HSE06 predicts that tungsten on the gallium site with added hydrogen near the interface of a-HfO2 on a-InGa3Zn2O8 (at a depth of 4.0 Å in amorphous InGa3Zn2O8 from interface 1) (remark: one site in one model; includes a wider rearrangement of the stack; not checked against measurements) has an Eb (positive if bound) vs. interstitial H 4.9 Å into amorphous InGa3Zn2O8, EF at the valence band maximum of amorphous InGa3Zn2O8 of 0.10 eV, an E_bind (> 0 if bound) relative to interstitial H 4.9 Å into amorphous InGa3Zn2O8, EF at mid-gap (a-InGa3Zn2O8) of 0.10 eV and an E_bind (> 0 if bound) relative to interstitial H 4.9 Å into amorphous InGa3Zn2O8, EF at CBM (a-InGa3Zn2O8) of 0.10 eV.